DFT results

ωB97X-D3(BJ) predicts that gaseous PdO2⁻ (doublet, anion of: palladium dioxide) (remark: a ground state's spin is unsure) has a center-to-ligand d_min(Pd–O) of 1.791 Å, a max. central atom-ligand distance d(Pd-O) of 1.856 Å and an O–Pd–O valence angle of 180 °.